Simulation summary

Au3InSb2 in I4/mmm, (100) surface, 7.9 Å film by GGA-PBEsol -> WF 4.67 eV
GaZn₂Ir₄Ti in P4/mmm, tetragonal by r²SCAN -> electronic DOS in a window of about ±0.4 eV centered on the Fermi energy 0.190 states/eV per atom
Sn₃Ti₃Zr₂Hf in Amm2, orthorhombic by BLYP (remark: doubtful: it includes the strain energy of another functional's geometry) -> energy relative to the composition-weighted average of ZrTiSn and HfTiSn in their P-62m forms 0.212 meV/atom
CuCo₅Ti₆ in Immm, orthorhombic by GGA-PBEsol -> heat of formation -0.35 eV per atom
ZnPtBa(11-20) slab in P6₃/mmc, hexagonal, 4.4 Å film by r²SCAN -> surface energy γ 0.64 J/m2
MnTiO₄ in I-4m2, tetragonal, substitutional vanadium on the Mn site, 1 in 5 by r²SCAN -> total spin magnetic moment of the cell 13 Bohr magnetons, largest on-site spin moment 3.033 Bohr magnetons
Mg2Sn2GeO8 in C2/m, Ga substituting for Sn, 1 in 4 by PBEsol+SOC -> total spin magnetic moment of the cell 0.999 Bohr magnetons, largest on-site spin moment 0.395 Bohr magnetons, maximum magnitude of the site-projected orbital moment 0.009 Bohr magnetons
YFBr₂, neutral F monovacancy (V_F) in a sheet, 36-atom cell, from the pure elements by HSE -> formation energy 6.81 eV
AlGa₅N₅P in Cm, monoclinic, substitutional C on the N site (C_N) (site 4 of 5), 6.67% C by GGA-PBEsol -> electronic DOS in a window of about ±0.4 eV centered on the Fermi energy 0.027 states/eV per atom
Sn₂PdAu₃In₃ in P3m1, trigonal, substitutional As on the Sn site (As_Sn) (10-fold site), 1 in 8 by r2SCAN+SOC -> electronic DOS in a window of about ±0.4 eV centered on the Fermi energy 0.352 states/eV per atom
Al₃AgNi₂ in P3m1, trigonal, substitutional Cu on the Ni site (Cu_Ni) (6-fold site), 1 in 8 by GGA-PBEsol -> substitutional energy 0.68 eV
ordered Ga₀.₈Al₀.₁In₀.₁As₀.₂P₀.₈ in C2, monoclinic by r²SCAN -> crystallographic density D_x 4.288 g/cm^3, average nearest-neighbor distance 2.383 Å, length of lattice vector a 5.538 Å, length of lattice vector b 27.71 Å, cell length c 5.536 Å, cell angle beta (conventional cell) 90.01 °
Cr (elemental chromium) in Im-3m, cubic, Cu substitutional (Cu_Cr), 1 in 32 by SevenNet-l3i5 (machine-learned potential) -> substitutional energy 0.46 eV
FeRuCaSi₂ in I-4m2, tetragonal, substitutional Ni on the Fe site (Ni_Fe), 1 in 5 by r²SCAN -> electronic DOS in a window of about ±0.4 eV centered on the Fermi energy 0.458 states/eV per atom, spin polarization around the Fermi energy -20.96 %, total spin magnetic moment of the cell 8.342 Bohr magnetons, largest on-site spin moment 2.369 Bohr magnetons
ordered SrIn₀.₅Ga₁.₅O₄ in R-3m, rhombohedral by r2SCANh -> cell volume per atom 13.0 Å³/atom
AgAu₈Pd₂(001) slab in C2/m, monoclinic, 12.3 Å film by optB88-vdW (remark: doubtful: it includes the strain energy of another functional's geometry) -> surface energy γ 1.62 J/m2